Computed values

Formula & Space group & Case & Theory & Wire-grid extinction ratio at 193 nm [dB] & Wire-grid transmittance at 193 nm [%] \\
\hline
La3Te2S & P-3m1, #164 & gap: HSE06, wavelength: 193, period: 100, width: 30, height: 150 & Meep, on PBEsol & 23.4 & 29 \\